r2SCAN on HSE06 geometries run on diamond cubic Si, point defect Tc_i, charge 0, spin 1/2, about D2d symmetry, nucleus: Si with 4 Si at 2.35 to 2.36 Å, 4.52 Å from the atom with the most spin, mean of 8 alike (remark: sensitive to the k-mesh; the isotropic part lacks core polarization) finished: ²⁹Si a_iso = -18.6 MHz, ²⁹Si anisotropic hyperfine parameter b (with A∥ = a + 2b) = -0.79 MHz